Computed values

At the SevenNet-0+D3(BJ) (machine-learned potential) level, AsOBr in P4/nmm shows an elastic constant C44 of 1.94 GPa and a Poisson's ratio (Hill average) of 0.350.
According to SevenNet-l3i5 (machine-learned potential), Ta3Nb2Ag in P4/mmm (remark: doubtful: it relaxed to a cell whose proportions differ from the given one's by over 8%) has an elastic constant C44 of 43.72 GPa, a Poisson's ratio (Hill average) of 0.418, a longitudinal speed of sound in a polycrystal of 4.228 km/s, a transverse speed of sound in a polycrystal of 1.583 km/s and an elastic Debye temperature of 202.9 K.
According to PET-MAD-S 1.6 (machine-learned potential), AuAsO4 in I-4 has an elastic constant C44 of 32.23 GPa, a Poisson's ratio (Hill average) of 0.234, a longitudinal speed of sound in a polycrystal of 3.959 km/s, a transverse speed of sound in a polycrystal of 2.333 km/s and an elastic Debye temperature of 323.6 K.
At the PET-OMat-S (machine-learned potential) level, W2IrNiCu2Al2 in P-4m2 (remark: doubtful: it relaxed to a cell whose proportions differ from the given one's by over 8%) shows an elastic constant C44 of 81.16 GPa, a Poisson's ratio (Hill average) of 0.394, a longitudinal speed of sound in a polycrystal of 4.615 km/s, a transverse speed of sound in a polycrystal of 1.934 km/s and an elastic Debye temperature of 271.8 K.
According to SevenNet-0+D3(BJ) (machine-learned potential), TeP2O6F2 in P-3 has an elastic constant C44 of 7.47 GPa and a Poisson's ratio (Hill average) of 0.238.
At the MACE-MPA-0 (machine-learned potential) level, ZrCuAl in P6_3/mmc shows an elastic constant C44 of 67.32 GPa, a Poisson's ratio (Hill average) of 0.239, a longitudinal speed of sound in a polycrystal of 5.674 km/s, a transverse speed of sound in a polycrystal of 3.322 km/s and an elastic Debye temperature of 428.6 K.
At the PBE0-1/3 level, Ba2InRh3O8 in R3m shows an elastic constant C44 of 5.01 GPa, a highest zone-centre vibration of the computed cell of 614.8 cm⁻¹ and a Poisson's ratio (Hill average) of 0.408.
According to MACE-MPA-0 (machine-learned potential), CaSb2SnO6 in R3 has an elastic constant C44 of 10.71 GPa, a Poisson's ratio (Hill average) of 0.304, a longitudinal speed of sound in a polycrystal of 3.704 km/s, a transverse speed of sound in a polycrystal of 1.966 km/s and an elastic Debye temperature of 255.0 K.
According to HSE12s, SrHgSi in P6_3/mmc has an elastic constant C44 of 30.19 GPa, a Poisson's ratio (Hill average) of 0.210, a longitudinal speed of sound in a polycrystal of 3.821 km/s, a transverse speed of sound in a polycrystal of 2.316 km/s and an elastic Debye temperature of 256.0 K.
According to GGA-PBEsol, LiScAuGa in F-43m has an elastic constant C44 of 86.95 GPa, a Poisson's ratio (Hill average) of 0.272, a longitudinal speed of sound in a polycrystal of 4.540 km/s, a transverse speed of sound in a polycrystal of 2.542 km/s and an elastic Debye temperature of 335.1 K.
At the PET-MAD-S 1.6 (machine-learned potential) level, Ca2LaInN in P4/mmm shows an elastic constant C44 of 42.95 GPa, a Poisson's ratio (Hill average) of 0.234, a longitudinal speed of sound in a polycrystal of 4.888 km/s, a transverse speed of sound in a polycrystal of 2.881 km/s and an elastic Debye temperature of 326.2 K.
At the PET-OMat-S (machine-learned potential) level, In7N3Sb4 in R3 shows an elastic constant C44 of 20.67 GPa, a Poisson's ratio (Hill average) of 0.314, a longitudinal speed of sound in a polycrystal of 3.826 km/s, a transverse speed of sound in a polycrystal of 1.994 km/s and an elastic Debye temperature of 225.8 K.